MgLaAgIn(110) surface in F-43m, No. 216, 12.9 Å film by HSE03+SOC → E_vac − E_F 3.5 eV
BaBi3 in Pm-3m, (111) surface, 11.7 Å film by DFT-HSE06 → E_vac − E_F 3.2 eV
Mg3Rh2Zn4(100) surface in C2/m, No. 12, 12.5 Å film by DFT-r2SCAN → E_vac − E_F 3.8 eV
PbSe2 in I4/mcm, (100) surface, 9.6 Å film by WC (remark: doubtful) → E_vac − E_F 4.7 eV